DFT results

Formula & Case & Functional & Remark & ΔBE(Zr 3d5/2) vs. the substrate peak [eV] \\
\hline
ZrO2(-111) (monoclinic, hydroxylated, bridging OH at 4.5 nm⁻²) & surface Zr atom (bonded to 6 O, and to N of the adsorbate; 1.8 Å below the adsorbate-free surface's top heavy atom; one of 2 alike) beside reacted benzotriazole (split into C6H4N3 (on Zr) and H (on O)), 0.75 nm⁻² coverage & HSE06 ΔSCF on r2SCAN+rVV10 geometries & its lab check passed, but had no case like this; other products may be lower; less sure for a transition metal in a compound & 0.03 \\